monoclinic InAuP2O6 [C2] by PBE+D3(BJ) -> average distance from the Au site to its 6 nearest neighbors 2.610 angstrom